Q: What does DFT-HSE06 give for the magnesium-nitrogen pair (Mg_Al–N_O) in θ-alumina in C2/m (minimum-energy configuration at every charge state) (remark: the supercell may bias an open shell's anisotropy; its two charges lie on unlike sites or axes; not checked against measurements)?
A: The thermodynamic transition level ε(+1/0) relative to the valence band maximum at a hydrostatic volumetric strain of -1.5% is 1.529 eV, the thermodynamic transition level ε(+1/0) relative to the valence band maximum at a hydrostatic volumetric strain of +1.5% is 1.542 eV, the thermodynamic transition level ε(+1/0) relative to the valence band maximum under +2% biaxial strain in the (001) plane is 1.126 eV, the ε(+1/0) − E_VBM under [100] uniaxial stress at -1% strain is 1.722 eV and the ε(+1/0) − E_VBM under [100] uniaxial stress at +1% strain is 1.344 eV.

Task: estimate the DFT-HSE06 result for the zirconium-oxygen pair (Zr_Y–O_i) in cubic yttrium oxide in Ia-3 (minimum-energy configuration at every charge state) (remark: the supercell may bias an open shell's anisotropy; unreliable, as a carrier is only weakly bound; not checked against measurements).
Answer: thermodynamic transition level ε(-1/-2) relative to the valence band maximum at a hydrostatic volumetric strain of -1.5% 5.640 eV, thermodynamic transition level ε(-1/-2) relative to the valence band maximum at a hydrostatic volumetric strain of +1.5% 5.535 eV, thermodynamic transition level -1/-2 above the valence band edge for -2% biaxial strain on (001), in the most stable defect orientation 5.631 eV, thermodynamic transition level -1/-2 above the valence band edge for +2% biaxial strain on (001), in the most stable defect orientation 5.469 eV, Fermi level above EV at which the stable charge state changes between -1 and -2, for the lowest-energy defect orientation at -1% strain under uniaxial stress along [110] 5.593 eV and Fermi level above EV at which the stable charge state changes between -1 and -2, for the lowest-energy defect orientation at +1% strain under uniaxial stress along [110] 5.565 eV

Task: estimate the DFT-HSE06 result for niobium replacing indium in zinc blende indium phosphide in F-43m (minimum-energy configuration at every charge state).
Answer: thermodynamic transition level ε(+1/0) relative to the valence band maximum at a hydrostatic volumetric strain of -1.5% 0.616 eV, thermodynamic transition level ε(+1/0) relative to the valence band maximum at a hydrostatic volumetric strain of +1.5% 0.627 eV, thermodynamic transition level +1/0 above the valence band edge for -2% biaxial strain on (001), in the most stable defect orientation 0.575 eV, thermodynamic transition level +1/0 above the valence band edge for +2% biaxial strain on (001), in the most stable defect orientation 0.522 eV, Fermi level above EV at which the stable charge state changes between +1 and 0, for the lowest-energy defect orientation at -1% strain under uniaxial stress along [110] 0.577 eV and Fermi level above EV at which the stable charge state changes between +1 and 0, for the lowest-energy defect orientation at +1% strain under uniaxial stress along [110] 0.595 eV

Task: estimate the DFT-HSE06 result for the arsenic-carbon pair (As_Ga–C_As) in zinc blende gallium arsenide in F-43m (minimum-energy configuration at every charge state).
Answer: thermodynamic transition level ε(0/-1) relative to the valence band maximum at a hydrostatic volumetric strain of -1.5% 1.039 eV, thermodynamic transition level ε(0/-1) relative to the valence band maximum at a hydrostatic volumetric strain of +1.5% 0.978 eV, thermodynamic transition level 0/-1 above the valence band edge for -2% biaxial strain on (001), in the most stable defect orientation 0.949 eV, thermodynamic transition level 0/-1 above the valence band edge for +2% biaxial strain on (001), in the most stable defect orientation 0.795 eV, Fermi level above EV at which the stable charge state changes between 0 and -1, for the lowest-energy defect orientation at -1% strain under uniaxial stress along [110] 0.952 eV and Fermi level above EV at which the stable charge state changes between 0 and -1, for the lowest-energy defect orientation at +1% strain under uniaxial stress along [110] 0.934 eV